Simulation summary

(11-20)-oriented Al1 As4 B1 Ga2 surface (space group No. 156), 3.8 Å thick film by PBEsol → average distance from each atom to its closest neighbor 2.240 Å, extent of the slab's atomic coordinates along the surface normal 2.615 Å, shortest interatomic distance 1.981 Å
(11-20)-oriented C1 Ge3 surface (space group No. 187), 5.5 Å thick film by PBE → average distance from each atom to its closest neighbor 2.123 Å, extent of the slab's atomic coordinates along the surface normal 4.748 Å, shortest interatomic distance 1.336 Å
Nb2AsP (space group Pc), (010) surface, 4.8 Å film by PBEsol → average distance from each atom to its closest neighbor 2.512 Å, extent of the slab's atomic coordinates along the surface normal 4.042 Å, shortest interatomic distance 2.434 Å
Br4 Pb1 Sn1 (space group No. 12), 2D form, 2-layer by rev-vdW-DF2 → average distance from each atom to its closest neighbor 3.021 Å, z_max − z_min of the atomic positions 9.819 Å, average interlayer spacing 6.404 Å
HfWNi4 (space group C2/m), (100) surface, 15.6 Å film by PBEsol → average distance from each atom to its closest neighbor 2.506 Å, extent of the slab's atomic coordinates along the surface normal 14.18 Å, shortest interatomic distance 2.448 Å
(11-20)-oriented Bi1 Cu1 surface (space group No. 194), 8.8 Å thick film by PBE → average distance from each atom to its closest neighbor 2.660 Å, extent of the slab's atomic coordinates along the surface normal 6.530 Å, shortest interatomic distance 2.595 Å
S3 Ta1 Te1 W1, 2D form by r2SCAN → average distance from each atom to its closest neighbor 2.475 Å, z_max − z_min of the atomic positions 3.477 Å, cell parameter a 3.362 Å, cell parameter along the b axis 5.815 Å, average distance between S and its 3 nearest neighbours 2.442 Å, average distance between Te and its 3 nearest neighbours 2.760 Å
AlBNP (space group Cm), (010) surface, 7.7 Å film by PBEsol → average distance from each atom to its closest neighbor 1.737 Å, extent of the slab's atomic coordinates along the surface normal 7.283 Å, shortest interatomic distance 1.421 Å
(001)-oriented FeSi-type ruthenium monosilicide surface (space group No. 198), 9.5 Å thick film by PBE → average distance from each atom to its closest neighbor 2.423 Å, extent of the slab's atomic coordinates along the surface normal 7.835 Å, shortest interatomic distance 2.399 Å
(001)-oriented Co2 Pd1 surface (space group No. 71), 11.9 Å thick film by PBEsol → average distance from each atom to its closest neighbor 2.468 Å, extent of the slab's atomic coordinates along the surface normal 10.27 Å, shortest interatomic distance 2.456 Å
(10-10)-oriented alpha-sodium disulfide surface, 11.1 Å thick film by PBE → average distance from each atom to its closest neighbor 2.474 Å, extent of the slab's atomic coordinates along the surface normal 8.840 Å, shortest interatomic distance 2.142 Å
quartz (silica) (space group No. 154) by PBE (remark: doubtful) → average distance from each atom to its closest neighbor 1.636 Å
alpha-Ti (space group P63/mmc), (11-20) surface, 8.7 Å film by PBEsol → average distance from each atom to its closest neighbor 2.729 Å, extent of the slab's atomic coordinates along the surface normal 7.028 Å, shortest interatomic distance 2.700 Å
(0001)-oriented In3 Ni2 surface (space group No. 164), 5.4 Å thick film by PBE → average distance from each atom to its closest neighbor 2.699 Å, extent of the slab's atomic coordinates along the surface normal 3.794 Å, shortest interatomic distance 2.687 Å
magnesium antimonate (MgSb2O6) (space group No. 136), (100)-oriented surface, 7.0 Å thick film by r2SCAN → average distance from each atom to its closest neighbor 1.944 Å, extent of the slab's atomic coordinates along the surface normal 6.859 Å, shortest interatomic distance 1.854 Å
CrTiN2 (space group P4/mmm), (110) surface, 8.3 Å film by PBEsol → average distance from each atom to its closest neighbor 2.015 Å, extent of the slab's atomic coordinates along the surface normal 6.323 Å, shortest interatomic distance 1.941 Å
(010)-oriented Ge2 Ni1 Pd1 surface (space group No. 26), 6.0 Å thick film by r2SCAN → average distance from each atom to its closest neighbor 2.418 Å, extent of the slab's atomic coordinates along the surface normal 4.807 Å, shortest interatomic distance 2.408 Å
manganese selenite (MnSeO3) (space group No. 62), (100)-oriented surface, 9.0 Å thick film by r2SCAN (remark: not the ground state) → average distance from each atom to its closest neighbor 1.806 Å, extent of the slab's atomic coordinates along the surface normal 8.002 Å, shortest interatomic distance 1.714 Å
hcp Li (space group P63/mmc), (0001) surface, 20.0 Å film by PBEsol → average distance from each atom to its closest neighbor 2.997 Å, extent of the slab's atomic coordinates along the surface normal 17.16 Å, shortest interatomic distance 2.950 Å
(10-10)-oriented Fe1 Ni1 surface (space group No. 166), 4.3 Å thick film by PBEsol → average distance from each atom to its closest neighbor 2.374 Å, extent of the slab's atomic coordinates along the surface normal 3.297 Å, shortest interatomic distance 2.329 Å
(10-10)-oriented Cd3 Hg3 S3 Se2 Te1 surface (space group No. 157), 12.8 Å thick film by PBEsol → average distance from each atom to its closest neighbor 2.543 Å, extent of the slab's atomic coordinates along the surface normal 11.35 Å, shortest interatomic distance 2.448 Å
InGa2AlP4 (space group Cm), (010) surface, 3.9 Å film by r2SCAN → average distance from each atom to its closest neighbor 2.310 Å, extent of the slab's atomic coordinates along the surface normal 2.666 Å, shortest interatomic distance 2.279 Å
(11-20)-oriented C1 Ge1 Si2 surface (space group No. 160), 6.8 Å thick film by PBE → average distance from each atom to its closest neighbor 2.008 Å, extent of the slab's atomic coordinates along the surface normal 6.797 Å, shortest interatomic distance 1.839 Å
(110)-oriented zinc-blende indium phosphide surface, 22.8 Å thick film by PBEsol → average distance from each atom to its closest neighbor 2.534 Å, extent of the slab's atomic coordinates along the surface normal 21.25 Å, shortest interatomic distance 2.510 Å
ordered SnS1.4Se0.6 (space group No. 8), 2D form, 2-layer by PBE+D3(BJ) → average distance from each atom to its closest neighbor 2.607 Å, z_max − z_min of the atomic positions 9.243 Å, average interlayer spacing 5.899 Å
BN (space group Fmm2), sheet, 4 layers by rev-vdW-DF2 → average distance from each atom to its closest neighbor 1.449 Å, z_max − z_min of the atomic positions 9.914 Å, average interlayer spacing 3.304 Å
S2 Sn1 Zn1 (space group No. 160), 2D form, 1 monolayer by rev-vdW-DF2 → average distance from each atom to its closest neighbor 2.439 Å, z_max − z_min of the atomic positions 4.790 Å, cell parameter a 3.840 Å
(11-20)-oriented ordered Mg0.5Zn0.5O surface (space group No. 156), 4.9 Å thick film by PBEsol → average distance from each atom to its closest neighbor 1.904 Å, extent of the slab's atomic coordinates along the surface normal 3.298 Å, shortest interatomic distance 1.863 Å
(100)-oriented ordered InSe0.5S0.5 surface (space group No. 31), 6.0 Å thick film by PBEsol → average distance from each atom to its closest neighbor 2.496 Å, extent of the slab's atomic coordinates along the surface normal 4.419 Å, shortest interatomic distance 2.359 Å
(100)-oriented Fe4 Ni1 surface (space group No. 12), 17.5 Å thick film by PBE → average distance from each atom to its closest neighbor 2.433 Å, extent of the slab's atomic coordinates along the surface normal 16.18 Å, shortest interatomic distance 2.365 Å
rhombohedral Sb (space group R-3m), (11-20) surface, 13.0 Å film by PBEsol → average distance from each atom to its closest neighbor 2.862 Å, extent of the slab's atomic coordinates along the surface normal 10.49 Å, shortest interatomic distance 2.824 Å
(110)-oriented ordered Si0.5Sn0.25Ge0.25 surface (space group No. 123), 8.2 Å thick film by PBE → average distance from each atom to its closest neighbor 2.617 Å, extent of the slab's atomic coordinates along the surface normal 5.769 Å, shortest interatomic distance 2.483 Å